With transition-state theory on r²SCAN+rVV10 (no better than guessing on published processes), we obtain for the initial uptake of HfCl4 after the inhibitor diethyl disulfide (100 Pa; a layer with a one-molecule gap in each cell wherever it stays) on bare ruthenium(0001) versus amorphous HfO$_2$, OH coverage 6.7 nm⁻² (P$_{prec}$ = 10 Pa) (remark: this method missed its lab check on sticking probabilities; first steps on ideal surfaces, not a film's selectivity; one patch of a glass that a learned potential made; this approach missed its lab check on selectivity; uptake on HfO2 may be too high; uptake on Ru(0001) is rough) a log10 of the Ru(0001)/HfO$_2$ uptake rate ratio at 150 °C of 0.0, a log10 of the Ru(0001)/HfO$_2$ uptake rate ratio at 250 °C of 0.0 and a log10 of the Ru(0001)/HfO$_2$ uptake rate ratio at 350 °C of 0.0.